DFT results

Ge2SeTe (space group I-42d) by r²SCAN → ρ 4.818 g/cc, average distance from each atom to its closest neighbor 2.716 Å, a 5.629 Å, c-axis lattice parameter 15.31 Å, average nearest-neighbor distance at the 4-coordinate Ge site 2.766 Å
Ti2TaV3C4 (space group C2) by r²SCAN → ρ 6.891 g/cc, average distance from each atom to its closest neighbor 2.046 Å, a 5.106 Å, unit-cell edge length b 9.238 Å, c-axis lattice parameter 5.106 Å, conventional-cell β 107.2 deg